First-principles data

compound & symmetry & system & functional & result \\
\hline
Ca$_2$IrGa & R3m & - & r2SCAN+rVV10 & volume 28.1 Å³ per atom \\
CaCuCrS$_3$(1 0 $\bar{1}$) surface & P2$_1$/m & terminated by Ca over S, from the bulk band edges & r2SCAN & ionization potential 2.68 eV \\
C$_6$H$_6$Cl$_2$FeN$_2$S$_2$(1 0 0) surface & C2/c & terminated by H over C & r2SCAN+rVV10 & outer atoms move out from slab middle (H) 0.04 Å \\
TiGe$_2$F$_8$ & C2/m & - & r2SCAN+U+rVV10 & calculated layer band gap 3.16 eV; calculated layer least direct gap 3.18 eV \\